Pb2SnO4 (lead-tin yellow type I) (space group Pnma) / SevenNet-0 (machine-learned potential) / volume 19.4 Å³/atom
SrCuSb (space group P63/mmc) / PET-OMat-S (machine-learned potential) / volume 26.4 Å³/atom
Hg2Zn3Se4Te (space group R3m), at 2 GPa / r²SCAN / volume 25.7 Å³/atom
Pd7Al (space group I4/mmm) / GGA-PBEsol / volume 14.4 Å³/atom
CdHgSeTe (space group Pmm2), +3% biaxial strain in the (010) plane / LAK / volume 35.5 Å³/atom
Sr2HfNiO6 (space group P4/mmm), -2.25% biaxial strain in the (110) plane / PET-OMat-S (machine-learned potential) / volume 12.7 Å³/atom
double perovskite Ba2ZnMoO6 / r²SCAN+rVV10 / volume 13.2 Å³/atom
Sc6InGaAl4N12 (space group Cm) / r²SCAN / volume 12.9 Å³/atom